[r2SCAN+rVV10] Bi₃LaO₆ (P1̄), no spin: ρ = 8.02 g/cm3, energy of cohesion = 4.85 eV/atom